Compound  Symmetry  Method  Mean atomic volume [Å^3/atom]
β-K3AlF6  I4/m  PBE0  16